At the DFT (PBEsol) level, rhombohedral Ca3LaY3O9 in R3 shows a bulk modulus of 112 GPa.
At the PET-MAD-S 1.6 (machine-learned potential) level, tetragonal Sc3ZrAs2 in P-4m2 shows a bulk modulus of 83 GPa.
At the PET-MAD-S 1.6+D3(BJ) (machine-learned potential) level, monoclinic Sr2H4Se3S in Cm shows a bulk modulus of 16 GPa.
According to SevenNet-0 (machine-learned potential), AlSiO3 in P-31m has a bulk modulus of 139 GPa.